Crystal  Case  Theory  Remark  Diffusion barrier of the W_RuV_Ru pair along [2-1-10] [eV]  Diffusion barrier of the W_RuV_Ru pair along [01-10] [eV]
W diffusion along the coincidence interface of Ru(0001) with two sheets of graphene  matched at 13:16 surface cells, rotated by 13.9°, graphene strained by -1% and -1%  rev-vdW-DF2  the same calculation in r2SCAN missed its lab check; an idealized interface  2.49  2.49